[r2SCAN+rVV10] AlN(0001) with 0.75 ML NH2 + 0.25 ML NH3 on the surface Al atoms, reaction N-H* + MoOCl4 → N-MoOCl3* + HCl, 1.00 nm² supercell (remark: this method missed its lab check on barriers; an electron probably moves on adsorption; other bonds change too; the adsorbed molecule is an ion; the polar slab has an unscreened field): activation barrier relative to the adsorbed state = 0.78 eV
[PBEsol] Hf0.5Zr0.5O2 (polar orthorhombic, No. 29) doped with Ga and Ta on 12.5% and 12.5% of the cation sites respectively, no applied stress, one SQS realization with cell contents Hf12Zr12Ga4Ta4O64 (remark: not checked against measurements; uncertain, as one strain is very soft): bulk modulus (Voigt–Reuss–Hill average) = 169 GPa, arithmetic mean of the Voigt and Reuss shear moduli = 89 GPa
[HSE06-D3(BJ)//r2SCAN+rVV10] otherwise adsorbate-free GaN(10-10) surface, reaction SiH3* + H* → SiH2* + H2(g) (elimination from an adsorbed fragment; the group's H leaves with the other site's H) at two bonded surface atoms (Ga-H and N-SiH3), 1.32 nm² surface cell (remark: not checked against measurements): overall reaction energy, products separated = 2.36 eV, ΔE_r to the adsorbed product state, prior to desorption = 2.07 eV, energy of desorption of the gaseous product = 0.28 eV
[LAK] β-magnesium silver antimonide [P4/nmm], after r2SCAN structural relaxation: ρ₀λ product along a (constant mean free path approximation) = 56.4 ×10⁻¹⁶ Ω m², ρ₀λ product along c (constant mean free path approximation) = 64.6 ×10⁻¹⁶ Ω m², product of bulk resistivity and electron mean free path ρ_0λ (constant λ, conductivity averaged over directions) = 58.9 ×10⁻¹⁶ Ω m²
[PBEsol (partly with r2SCAN force constants) + T-matrix and Boltzmann transport] indium gallium zinc oxide [R3m], As_Zn, ordered host, 1×10²⁰ defects per cm³ in charge state +1, excluding free-carrier scattering (remark: the same calculation in r2SCAN missed its lab check on dopants that give free carriers; the defect's scattering is probably a little low; the real, disordered material conducts heat much less well; rough, as it relaxed to another structure than r2SCAN's; that move may be an artifact of one k-point): κ_lat perpendicular to c at 300 K = 15.4 W m-1 K-1, c-axis lattice thermal conductivity κ_L at 300 K = 11.5 W m-1 K-1
[HSE06+D3(BJ)//r2SCAN+rVV10] cluster of 6 Mn atoms on a WS2 monolayer, before reaction with the surface (remark: the same calculation in r2SCAN+rVV10 missed its lab check; the program warned about an electronic state; the flat form isn't level): energy of the heaped or upright form less the flat-lying form = 0.07 eV
[HSE06 on r2SCAN geometries] ZnTe [F-43m], slip by 1/2[1-10] on (111), in the shuffle set, with 2×10²⁰ free holes per cm³ (remark: not checked against measurements): γ_us (normal and lateral relaxation) = 664 mJ/m²
[transition-state theory on r2SCAN+rVV10] pristine Cu(111), reaction HfCp(NMe2)3 → C11H22HfN3* + H* (by C-H scission; HfCp(NMe2)3 = (cyclopentadienyl)tris(dimethylamido)hafnium) at a full inhibitor layer of HCOOH (bound by HCOOH → CHO2* + ½ H2; 6.7 per nm²), 1.48 nm² periodic slab, gas held at 10 Pa (remark: not checked against measurements; an unconfirmed saddle; assumes that the H is carried off; the inhibitors move aside, over an unknown barrier; with estimated vibrations): log10 of the net rate per site in s⁻¹ at 150 °C, ignoring competing reactions = 1.6, log10 of the net rate per site in s⁻¹ at 250 °C, ignoring competing reactions = 0.8, log10 of the net rate per site in s⁻¹ at 350 °C, ignoring competing reactions = 0.3
[transition-state theory on HSE06-D3(BJ)//r2SCAN+rVV10] m-ZrO2(-111) hydroxylated with 4.5 bridging OH nm⁻², reaction O-H* + Ru(EtCp)2 → O-Ru(EtCp)* + EtCpH (Ru(EtCp)2 = bis(ethylcyclopentadienyl)ruthenium) at a full inhibitor layer of (dimethylamino)trimethylsilane (bound by SiMe3(NMe2) + H* → SiC3H9* + C2H7N; 3.0 per nm²), less one molecule per cell,, 1.33 nm² periodic slab, gas held at 10 Pa (remark: not checked against measurements; with estimated vibrations): log10 of the net rate per site in s⁻¹ at 150 °C, ignoring competing reactions = -27.3, log10 of the net rate per site in s⁻¹ at 250 °C, ignoring competing reactions = -22.5, log10 of the net rate per site in s⁻¹ at 350 °C, ignoring competing reactions = -19.1
[rev-vdW-DF2] reaction cyclo[CH(SiH2)CHCHCHCH]* → (Cp)* + SiH2* on Ni/Si-terminated NiSi(010) (axes b < a < c) (remark: not checked against measurements): ΔE_rxn (species adsorbed separately) = -0.28 eV
[ωB97M-V//ωB97X-D3(BJ)] the gas-phase ion-pair formation e⁻ + GaMe2 → GaMe⁺ + CH3⁻ + e⁻ (remark: not checked against measurements): E_th (thermochemical, 0 K) = 9.13 eV
[PBEsol] vanadium disilicide [P6222], oxygen displaced off-center from the silicon lattice site (remark: not checked against measurements): formation energy relative to the most stable O site in the extreme V-rich limit, where a native defect has zero formation energy = 0.00 eV, formation energy relative to the most stable O site in the extreme Si-rich limit, where a native defect has zero formation energy = 3.15 eV, E_f − E_f,min for O sites at mid-range chemical potentials = 0.50 eV